DFT results

Ga2Zn6Au (Immm)
functional: r2SCAN
unscreened Drude plasma energy: 7.34 eV
lowest unscreened intraband plasma energy over electric-field directions: 7.00 eV
lowest volume plasmon energy E_p: 11.73 eV
−Re(ε)/Im(ε) at a wavelength of 633 nm: 1.1
solar absorptance of an opaque sample: 21 %
T_lum (film thickness 10 nm): 24 %

ordered W1.5Mo1.5Al (R32)
functional: r2SCAN
D(E_F) with spin-orbit interaction: 0.44 per eV per atom